Calculated properties

We ran DFT-PBE on a (010) thin film of zirconia (about 8 Å thick, with Sn for the outermost Zr) and found that its ionization potential is 5.84 eV. We ran DFT-PBE on the (110) surface of rock-salt CsCl [Fm-3m] (22.5 Å film) and found that its ionization potential is 5.46 eV. Experiment gives CsCl (Pm-3m) an ionisation energy of 7.71 eV (photoelectric threshold). We ran optB86b-vdW on the (110) surface plane of tin tungstate [#109] (9.5 Å film) (remark: doubtful: the cells may differ in a second way, such as a distortion that only some of them made, so their differences needn't come from the stated change) and found that its ionization potential is 6.29 eV. We ran DFT-PBE on the (110) surface plane of rock salt magnesium oxide (4.5 Å film) and found that its ionization potential is 4.43 eV. Measurements on MgO (Fm-3m) find an ionisation energy of 6.7 eV (MIES). When the (11-20) surface of CaHfO2F2 [R3m] (5.5 Å film) is calculated with DFT-PBE, the ionization potential is 7.14 eV. We ran HSE06@PBE on the (11-20) surface plane of GaAlN2 [#156] (7.9 Å film) and found that its ionization potential is 6.56 eV. When the (11-20) surface plane of CuGaSSe [#156] (3.9 Å film) is calculated with DFT-PBE, the ionization potential is 5.34 eV. We ran rev-vdW-DF2 on the (11-20) surface plane of GaAl2PAs2 [#156] (7.9 Å film) and found that its ionization potential is 5.49 eV. We ran PW91 on the (10-10) surface plane of lithium thiogallate [#164] (15.3 Å film) and found that its ionization potential is 6.32 eV. We ran DFT (LDA) on the (001) surface of ZnWO4 [P2/c] (10.0 Å film) and found that its ionization potential is 8.07 eV. When the (010) surface of Ge2ScSbTe5 [Cm] (5.9 Å film) is calculated with DFT-PBEsol, the ionization potential is 4.66 eV. When the (11-20) surface plane of SnCdSeTe [#160] (8.7 Å film) is calculated with DFT-PBEsol, the ionization potential is 4.78 eV. We ran DFT (LDA) on a sheet of CdCl2 [R-3m] (1 layer) and found that its ionization potential is 8.16 eV. When the (010) surface plane of Nb2Se3 [#11] (5.2 Å film) is calculated with r2SCAN+D3(BJ)-ATM, the ionization potential is 4.84 eV. When the (0001) surface plane of 4H-germanium (6.7 Å film, hydrogen-capped) is calculated with DFT (LDA), the ionization potential is 4.17 eV. We ran PBE+D3(BJ) on the (100) surface plane of MgZn2S2Se [#119] (6.0 Å film) and found that its ionization potential is 5.80 eV. We ran HSE06@PBE on the (001) surface plane of monoclinic GaAlO3 (5.6 Å film) and found that its ionization potential is 8.01 eV. We ran HSE06@PBE on a sheet of alpha-SnS [Pnma] (3 layers) and found that its ionization potential is 4.79 eV. When SnS (Pnma) is measured, the ionisation energy is 4.71 eV (single crystal, 300 K, XPS). We ran DFT (LDA) on the (100) surface plane of gallium(III) sulfide [#44] (7.3 Å film) and found that its ionization potential is 6.53 eV. When the (10-10) surface plane of 2H-indium arsenide (3.7 Å film) is calculated with DFT (LDA), the ionization potential is 5.18 eV. As measured, InAs (F-43m) has an ionisation energy of 5.42 eV. We ran HSE03 on the neutral Ti vacancy (VTi) in a sheet of TiSTe (under +3% of biaxial strain in its plane, 36-atom cell) (remark: doubtful) and found that its ionization potential is 5.83 eV. When the (010) surface plane of Sn2Ge4Se3Te3 [#8] (12.5 Å film) is calculated with HSE06@PBE, the ionization potential is 4.71 eV. We ran DFT-r2SCAN on the (010) surface plane of SnGe2C3 [#44] (20.0 Å film, hydrogen-capped) and found that its ionization potential is 4.34 eV. When the (100) surface of ScTaO4 [I-4m2] (5.9 Å film) is calculated with DFT-r2SCAN, the ionization potential is 6.52 eV.